## MgCd3Te4 in I-42m, Li on Cd's site, site 2b at 0 0 0.5, in the growth that favours it most
r²SCAN+rVV10 with HSE06 band edges results
defect formation energy at mid-gap: 0.21 eV

## Ag$_{3}$NbSe$_{2}$S$_{2}$ in #35, Nb-on-Ag antisite, 2a site at x = 0, y = 0, z = 0, growth conditions giving the lowest defect formation energy
r²SCAN+rVV10 with HSE06 band edges results
defect formation energy at mid-gap: 2.79 eV

## orthorhombic perovskite SrZrO$_{3}$ in #62, H at an interstitial site, in the growth limit that most favours this defect
r²SCAN with HSE06 band edges results
defect formation energy at mid-gap: 0.81 eV

## AgCuZnSnSe4 in I-4, N on Se's site, in the growth that favours it most
r²SCAN+rVV10 with HSE06 band edges results
defect formation energy at mid-gap: 3.21 eV

## Na$_{2}$Te$_{2}$O$_{5}$ in #15, Na-on-Te antisite, Wyckoff position 8f (0.06, 0.5, 0.18), at the chemical potential limit most favorable to the defect
r²SCAN with HSE06 band edges results
remark: further charges may be stable
defect formation energy at mid-gap: 1.60 eV

## SbAsTeSe2 in R3m, Sb on As's site, in the growth that favours it most
r²SCAN+rVV10 with HSE06 band edges results
defect formation energy at mid-gap: 0.10 eV

## SrCu$_{2}$GeS$_{4}$ in #154, S vacancy defect, Wyckoff position 6c at (0.04, 0.53, 0.95), growth conditions giving the defect its lowest formation energy
r²SCAN with HSE06 band edges results
remark: further charges may be stable
defect formation energy at mid-gap: 1.24 eV

## AgSnO(PO₄) in C2/c, monoclinic, carbon replacing oxygen, 8f site at (0.18, 0.42, 0.9), in equilibrium with the host's decomposition products
r²SCAN with HSE06 band edges results
defect formation energy at mid-gap: 8.38 eV

## Sr$_{5}$Mo$_{2}$N$_{7}$ in #2, N vacancy defect, 2i site, fractional coordinates 0.47, 0.35, 0.42, growth regime where this defect forms most readily
r²SCAN with HSE06 band edges results
remark: further charges may be stable
defect formation energy at mid-gap: 1.40 eV

## spinel ZnGa2O4 in Fd-3m, Al on Zn's site, in the growth that favours it most
r²SCAN with HSE06 band edges results
defect formation energy at mid-gap: -1.23 eV

## K$_{5}$Y$_{2}$Si$_{4}$O$_{13}$F in #11, H at an interstitial site, in the growth limit that most favours this defect
r²SCAN with HSE06 band edges results
defect formation energy at mid-gap: 0.94 eV

## ordered Rb$_{0.5}$Na$_{0.5}$ZnP in #164, H at an interstitial site, in the growth limit that most favours this defect
r²SCAN with HSE06 band edges results
remark: further charges may be stable
defect formation energy at mid-gap: 1.27 eV